r²SCAN gives CdPb4S4Se (R3m, #160) (in the unit cell of MgPb4S4Se) a directionally averaged hole effective mass (harmonic mean) of 0.241 m_0.

optB86b-vdW predicts that Co2Cr (Cmcm, #63) has a density of states N(E) averaged over approximately E_F ± 0.2 eV of 1.147 states/eV per atom.